- Si4C3Ge (P-43m), at 6 GPa: LAK average volume per atom 12.4 Å³/atom
- V₂Mn (I4/mmm): mBEEF density of states within about 0.2 eV of the Fermi energy 0.480 states/eV per atom, average band velocity magnitude at E_F 5.047 10⁵ m/s
- Hf₃S₂Se₂Te₂ (P3m1), -1.5% biaxial strain parallel to (0001): HSE06+D3(BJ) density of states within about 0.2 eV of the Fermi energy 0.162 states/eV per atom, energy relative to the unstrained structure 4.693 meV per atom, ⟨σ_∥⟩ (tension positive) -2.056 GPa
- TiRh₂ (Cmmm): GGA-PBEsol (remark: without LO-TO splitting) highest-frequency Γ mode without LO–TO splitting 282 1/cm
- HfZrMoAu (P4mm), with the lattice vectors of HfZrMoRh: r²SCAN electron-phonon resistivity at 300 K 21.9 μΩ-cm
- Re2FeSn3 (Cmmm): r²SCAN density of states within about 0.2 eV of the Fermi energy 0.617 states/eV per atom, spin polarization near the Fermi level 6.53 %, largest local magnetic moment (spin contribution) 2.752 μB
- AuAg₂Zn (P4/mmm), with the lattice vectors of AuCu₂Zn: GGA-PBEsol basal-plane resistivity due to electron-phonon scattering at 300 K 3.029 μΩ-cm, phonon contribution to the c-axis resistivity at 300 K 3.894 μΩ-cm, EPC constant λ 0.189, electron mean free path (EMFP) at 300 K 27.11 nm
- YPd4Ag (F-43m): LDA average volume per atom 16.5 Å³/atom